compound & space group & system & theory & remark & result \\
\hline
AsGa$_3$P$_2$ & P3m1, No. 156 & under biaxial strain of -1.5% in the (0001) plane & MS2 & - & energy relative to the unstrained cell 6.083 meV/atom; mean in-plane stress, positive in tension -3.040 GPa \\
BrH$_4$N phase III & - & -0.75% strain applied along the [100] axis & rVV10 & - & energy relative to the unstrained cell 0.045 meV/atom; uniaxial stress, positive in tension -0.179 GPa \\
Ca$_4$SSe$_7$Si$_2$ & Pm, No. 6 & under biaxial strain of +0.8% in the (100) plane & PET-OMAD-S+D3(BJ) (machine-learned potential) & - & energy relative to the unstrained cell 0.685 meV/atom; mean in-plane stress, positive in tension 0.586 GPa \\
AgTi$_3$ & Pm$\bar{3}$n, No. 223 & under biaxial strain of -3% in the (001) plane & PET-OMat-S (machine-learned potential) & - & energy relative to the unstrained cell 24.10 meV/atom; mean in-plane stress, positive in tension -7.690 GPa \\
CdTe & - & under biaxial strain of -1% in the (110) plane & bond-order (force field) & - & energy relative to the unstrained cell 1.378 meV/atom; mean in-plane stress, positive in tension -0.648 GPa \\
Cu$_5$Ge & R32, No. 155 & under biaxial strain of +2.4% in the (0001) plane & SevenNet-0 (machine-learned potential) & - & energy relative to the unstrained cell 6.475 meV/atom; mean in-plane stress, positive in tension 3.440 GPa \\
In5NP3As & Imm2 & -2% uniaxial strain along [100] & PBEsol & - & energy relative to the unstrained cell 2.671 meV/atom; uniaxial stress, positive in tension -1.844 GPa \\
In4AsSb3 & Pmm2 & +2% biaxial strain in the (001) plane & r2SCAN & - & energy relative to the unstrained cell 4.816 meV/atom; mean in-plane stress, positive in tension 1.145 GPa \\
InSbSe$_3$ & Cmc2$_1$, No. 36 & uniaxial ε_[100] = +3%, ε$_⊥$ = 0 & LDA & - & energy relative to the unstrained cell 6.546 meV/atom; uniaxial stress, positive in tension 2.639 GPa \\
LaLuNb$_2$O$_8$ & Cm, No. 8 & under biaxial strain of -1% in the (001) plane & PET-MAD-S 1.6 (machine-learned potential) & - & energy relative to the unstrained cell 1.812 meV/atom; mean in-plane stress, positive in tension -2.235 GPa \\
C$_3$In$_2$N$_6$ & C2/m, No. 12 & uniaxial ε_[100] = +3%, ε$_⊥$ = 0 & r2SCAN & - & energy relative to the unstrained cell 3.916 meV/atom; uniaxial stress, positive in tension 3.383 GPa \\
AlGaIn2P4 & Pm & uniaxial strain ∥ [010]: -3% & PET-OMAD-S (machine-learned potential) & - & energy relative to the unstrained cell 6.150 meV/atom; uniaxial stress, positive in tension -2.906 GPa \\
10H-SiC & P3m1 & +1% biaxial strain in the (10-10) plane & MEAM (force field) & - & energy relative to the unstrained cell 3.104 meV/atom; mean in-plane stress, positive in tension 4.748 GPa \\
palmierite-type Ba$_3$O$_8$P$_2$ & - & [1$\bar{1}$00]–[11$\bar{2}$0] shear strain: +4.5% & r2SCAN & - & energy relative to the unstrained cell 3.151 meV/atom; shear stress 1.526 GPa \\
Cl$_3$Cs$_2$Tl & Immm, No. 71 & under biaxial strain of +1.5% in the (001) plane & SCAN+rVV10 & - & energy relative to the unstrained cell 1.231 meV/atom; mean in-plane stress, positive in tension 0.375 GPa \\
AgCuSb & F$\bar{4}$3m, No. 216 & under biaxial strain of -3% in the (001) plane & HSE06 & doubtful & energy relative to the unstrained cell 7.612 meV/atom \\
AgAu$_5$ & P$\bar{6}$2m, No. 189 & [0001]–[11$\bar{2}$0] shear strain: +2.25% & PET-OMAD-S (machine-learned potential) & - & energy relative to the unstrained cell 0.771 meV/atom; shear stress 0.633 GPa \\
CdMg$_4$O$_6$Zn & P$\bar{3}$m1, No. 164 & -1.6% strain applied along the [0001] axis & PBEsol & - & energy relative to the unstrained cell 2.307 meV/atom; uniaxial stress, positive in tension -4.369 GPa \\
AlN$_2$Y & P3m1, No. 156 & -1.5% strain applied along the [1$\bar{1}$00] axis & PET-OMat-S (machine-learned potential) & - & energy relative to the unstrained cell 1.049 meV/atom; uniaxial stress, positive in tension -1.537 GPa \\
Pd$_2$Si$_3$ & P6$_3$/mmc, No. 194 & +2.4% strain applied along the [0001] axis & PET-OMat-S (machine-learned potential) & - & energy relative to the unstrained cell 4.000 meV/atom; uniaxial stress, positive in tension 3.033 GPa \\
MgPb$_2$Se$_4$Sn & P2/m, No. 10 & uniaxial ε_[010] = +2.25%, ε$_⊥$ = 0 & r2SCAN+rVV10+SOC & - & energy relative to the unstrained cell 3.686 meV/atom; uniaxial stress, positive in tension 1.959 GPa \\
NaHS & I4/m & +2.4% biaxial strain in the (001) plane & PBEsol & - & energy relative to the unstrained cell 2.901 meV/atom; mean in-plane stress, positive in tension 1.079 GPa \\
Ca$_2$Ge$_3$Ru$_4$SiSr$_2$ & I4mm, No. 107 & under biaxial strain of +1.6% in the (001) plane & MACE-MPA-0 (machine-learned potential) & - & energy relative to the unstrained cell 5.122 meV/atom; mean in-plane stress, positive in tension 2.328 GPa \\
rhombohedral KNbO$_3$ & - & under biaxial strain of -1% in the (0001) plane & LAK & - & energy relative to the unstrained cell 2.764 meV/atom; mean in-plane stress, positive in tension -2.853 GPa \\
chalcopyrite N$_2$SiZn & - & under biaxial strain of -1.2% in the (001) plane & BEEF-vdW & - & energy relative to the unstrained cell 2.684 meV/atom; mean in-plane stress, positive in tension -3.347 GPa \\
CSSc$_2$ & R3m, No. 160 & (0001) plane strained biaxially by +2%, remaining dimensions unchanged & PBEsol & - & energy relative to the unstrained cell 11.17 meV/atom; mean in-plane stress, positive in tension 6.103 GPa \\
LaLuY2O6 & Pm & -1% uniaxial strain along [100] & PET-OMAD-S (machine-learned potential) & doubtful: it relaxed to a cell whose proportions differ from the given one's by over 8% & energy relative to the unstrained cell 0.394 meV/atom; uniaxial stress, positive in tension -0.804 GPa \\
SnB2TiS6 & R-3 & -0.5% biaxial strain in the (0001) plane & TM & - & energy relative to the unstrained cell 0.622 meV/atom; mean in-plane stress, positive in tension -0.506 GPa \\
AlB$_2$GaN$_4$ & R3m, No. 160 & under biaxial strain of -1% in the (0001) plane & BLYP & - & energy relative to the unstrained cell 2.955 meV/atom; mean in-plane stress, positive in tension -5.245 GPa \\
chalcopyrite CuGaS$_2$ & I$\bar{4}$2d, No. 122 & -1% strain applied along the [110] axis & r2SCAN & - & energy relative to the unstrained cell 0.629 meV/atom; uniaxial stress, positive in tension -1.086 GPa \\
BaF$_6$Si & R$\bar{3}$m, No. 166 & uniaxial ε_[0001] = +3%, ε$_⊥$ = 0 & r2SCAN & - & energy relative to the unstrained cell 4.367 meV/atom; uniaxial stress, positive in tension 3.335 GPa \\
Hf$_3$Si$_2$ & P4/mbm, No. 127 & under biaxial strain of -1% in the (110) plane & MACE-MPA-0 (machine-learned potential) & - & energy relative to the unstrained cell 3.128 meV/atom; mean in-plane stress, positive in tension -2.865 GPa \\